Calculated properties

crystal & case & method & remark & result \\
\hline
bare (0001) face of ruthenium & reaction Hf(MeCp)2Me(OMe) → Hf(MeCp)2(OMe)* + Me* (Hf(MeCp)2Me(OMe) = methoxo(methyl)bis(methylcyclopentadienyl)hafnium) at a full inhibitor layer of trimethoxy(propyl)silane (bound by Si(nPr)(OMe)3 → SiC6H15O3* + ½ H2; 1.9 per nm²), surface cell area 1.57 nm², p = 10 Pa & transition-state theory on r2SCAN+rVV10 & not checked against measurements; an unconfirmed saddle; with estimated vibrations & log10 of the forward prefactor in s⁻¹ at 250 °C, with the adsorbed state as the initial state 10.4; base-10 logarithm of the unimolecular rate constant from the adsorbed state in s⁻¹ at 250 °C -10.2 \\
amorphous Si$_{3}$N$_{4}$ surface with 4.3 NH$_{2}$ nm⁻² and 4.3 NH nm⁻² & reaction N-H* + Ru(tmm)(CO)3 → N-Ru(CO)3(tmm·H)* (Ru(tmm)(CO)3 = tricarbonyl(trimethylenemethane)ruthenium) at a full inhibitor layer of butyltrihydroxysilane (bound by Si(nBu)(OH)3 + NH2* → SiC4H11O3* + NH3; 3.4 per nm²), surface cell area 1.16 nm², p = 10 Pa & transition-state theory on r2SCAN+rVV10 & not checked against measurements; from a constrained structure, not a true saddle; its edge-sharing tetrahedra may be unusually reactive; one patch of a glass that a learned potential made; the slab has a lower form; with estimated vibrations & log10 of the forward prefactor in s⁻¹ at 250 °C, with the adsorbed state as the initial state 13.2; base-10 logarithm of the unimolecular rate constant from the adsorbed state in s⁻¹ at 250 °C -28.2 \\
methylated amorphous SiO2 (a model of SiOCH), with 2.8 Si-CH3 and 1.4 OH per nm² & reaction MoF6 → MoF5* + F* (opening one of the surface's Si-O bonds), 1.45 nm² cell, gas at 10 Pa & transition-state theory on r2SCAN+rVV10 & this method missed its lab check on sticking probabilities; one patch of a glass that a learned potential made; the slab may have a lower form; with estimated vibrations & log10 of the forward prefactor in s⁻¹ at 250 °C, with the adsorbed state as the initial state 10.7; base-10 logarithm of the unimolecular rate constant from the adsorbed state in s⁻¹ at 250 °C 2.2 \\
amorphous HfO$_{2}$ with 6.7 OH/nm² & reaction Si(nBu)(OH)3 → Si(nBu)(OH)2* + OH* (Si(nBu)(OH)3 = butyltrihydroxysilane), surface cell area 1.19 nm², p = 10 Pa & transition-state theory on r2SCAN+rVV10 & this method missed its lab check on sticking probabilities; one patch of a glass that a learned potential made; other bonds change too; with estimated vibrations & log10 of the forward prefactor in s⁻¹ at 250 °C, with the adsorbed state as the initial state 12.9; base-10 logarithm of the unimolecular rate constant from the adsorbed state in s⁻¹ at 250 °C 5.6 \\
bare TiN(100) slab & reaction [CH3O]* + Ru(EtCp)(dmpd) → dmpd* + [CH3O]Ru(EtCp) (Ru(EtCp)(dmpd) = (2,4-dimethylpentadienyl)(ethylcyclopentadienyl)ruthenium) at a full inhibitor layer of trimethoxy(propyl)silane (bound by Si(nPr)(OMe)3 → SiC5H13O2* + CH3O*; 1.7 per nm²), surface cell area 1.78 nm², p = 10 Pa & transition-state theory on r2SCAN+rVV10 & not checked against measurements; from a constrained structure, not a true saddle; its electronic state is in doubt; with estimated vibrations & log10 of the forward prefactor in s⁻¹ at 250 °C, with the adsorbed state as the initial state 13.6; base-10 logarithm of the unimolecular rate constant from the adsorbed state in s⁻¹ at 250 °C -34.8 \\
bare (110) face of tungsten & reaction [C2H5S]* + Mo(CO)6 → [C2H5S]Mo(CO)5* + CO at a full inhibitor layer of ethanethiol (bound by EtSH → C2H5S* + ½ H2; 6.1 per nm²), surface cell area 1.48 nm², p = 10 Pa & transition-state theory on r2SCAN+rVV10 & not checked against measurements; from a constrained structure, not a true saddle; with estimated vibrations & log10 of the forward prefactor in s⁻¹ at 250 °C, with the adsorbed state as the initial state 10.0; base-10 logarithm of the unimolecular rate constant from the adsorbed state in s⁻¹ at 250 °C -32.2 \\
bare (111) face of copper & reaction HfCp(NMe2)3 → Hf(C5H5)(NMe2)2* + NMe2* (HfCp(NMe2)3 = (cyclopentadienyl)tris(dimethylamido)hafnium) at a full inhibitor layer of diethyl sulfide (bound by Et2S → C4H9S* + ½ H2; 2.7 per nm²), surface cell area 1.48 nm², p = 10 Pa & transition-state theory on r2SCAN+rVV10 & not checked against measurements; the inhibitors move aside, over an unknown barrier; with estimated vibrations & log10 of the forward prefactor in s⁻¹ at 250 °C, with the adsorbed state as the initial state 9.8; base-10 logarithm of the unimolecular rate constant from the adsorbed state in s⁻¹ at 250 °C -13.5 \\
amorphous TiO$_{2}$ with 4.1 OH/nm² & reaction MoCl5 → MoCl4* + Cl* at a full inhibitor layer of acetylacetone (enol) (bound by Hacac + OH* → C5H7O2* + H2O; 2.0 per nm²), surface cell area 1.46 nm², p = 10 Pa & transition-state theory on r2SCAN+rVV10 & not checked against measurements; from a constrained structure, not a true saddle; one patch of a glass that a learned potential made; the top may be a constrained point on the way into the layer; with estimated vibrations & log10 of the forward prefactor in s⁻¹ at 400 °C, with the adsorbed state as the initial state 11.9; base-10 logarithm of the unimolecular rate constant from the adsorbed state in s⁻¹ at 400 °C 11.8 \\
amorphous Al2O3 with 7.2 OH per nm² & reaction Mo(C6H6)2 → Mo(C6H6)* + C6H6 at a full inhibitor layer of aniline (bound by aniline + OH* → C6H6N* + H2O; 4.5 per nm²), less one molecule per cell,, 1.11 nm² cell, gas at 10 Pa & transition-state theory on r2SCAN+rVV10 & not checked against measurements; from a constrained structure, not a true saddle; one patch of a glass that a learned potential made; the constraint may raise the top; the slab has a lower form; with estimated vibrations & log10 of the forward prefactor in s⁻¹ at 250 °C, with the adsorbed state as the initial state 13.5; base-10 logarithm of the unimolecular rate constant from the adsorbed state in s⁻¹ at 250 °C -34.1 \\
amorphous WO$_{3}$ with 4.1 OH/nm² (model of the native oxide on W) & reaction Ru(tmm)(CO)3 → Ru(tmm)(CO)2* + CO (Ru(tmm)(CO)3 = tricarbonyl(trimethylenemethane)ruthenium), surface cell area 1.46 nm², p = 10 Pa & transition-state theory on r2SCAN+rVV10 & this method missed its lab check on sticking probabilities; one patch of a glass that a learned potential made; with estimated vibrations & log10 of the forward prefactor in s⁻¹ at 250 °C, with the adsorbed state as the initial state 12.6; base-10 logarithm of the unimolecular rate constant from the adsorbed state in s⁻¹ at 250 °C -2.8 \\
bare Mo(110) & reaction Mo(NtBu)2(NMe2)2 → Mo(NtBu)(NMe2)2* + NtBu* (Mo(NtBu)2(NMe2)2 = bis(tert-butylimido)bis(dimethylamido)molybdenum) at a full inhibitor layer of 3-hexyne (bound by hexyne → C6H9* + ½ H2; 3.3 per nm²), 1.54 nm² cell, gas at 10 Pa & transition-state theory on r2SCAN+rVV10 & not checked against measurements; from a constrained structure, not a true saddle; its electronic state is in doubt; with estimated vibrations & log10 of the forward prefactor in s⁻¹ at 250 °C, with the adsorbed state as the initial state 9.5; base-10 logarithm of the unimolecular rate constant from the adsorbed state in s⁻¹ at 250 °C -48.9 \\